Calculated properties

a free-standing (010) film of 6 cation layers cut from polar orthorhombic (Pca21) Hf0.5Zr0.5O2, polar axis c, Hf and Zr in alternate planes, with 1 × (O replaced by NH) on each face per 27 Å² cell; r²SCAN+rVV10 (remark: not checked against measurements; sensitive to the arrangement of H); effective coordination number (ECoN) of cation layer 1 from the higher-vacuum-level surface 5.1; effective coordination number (ECoN) of cation layer 2 from the higher-vacuum-level surface 6.1; effective coordination number (ECoN) of cation layer 3 from the higher-vacuum-level surface 6.8; effective coordination number (ECoN) of cation layer 4 from the higher-vacuum-level surface 6.8; effective coordination number (ECoN) of cation layer 5 from the higher-vacuum-level surface 6.0; effective coordination number (ECoN) of cation layer 6 from the higher-vacuum-level surface 5.0
antipolar Pbca ZrO₂ (100) slab in vacuum (2 cation layers), Miller indices referred to a 10.1 × 5.3 × 5.1 Å cell, clean surface; r²SCAN+rVV10 (remark: not checked against measurements); CN_eff (cation layer 1 from the surface, two-face average) 5.3
substrate-free HfO₂ film 4 cation layers thick, cut parallel to the (010) plane of the non-polar Pbcn crystal, Miller indices referred to a 4.9 × 5.7 × 5.2 Å cell, clean surface; r²SCAN+rVV10 (remark: not checked against measurements); CN_eff (cation layer 1 from the surface, two-face average) 4.8; CN_eff (cation layer 2 from the surface, two-face average) 5.8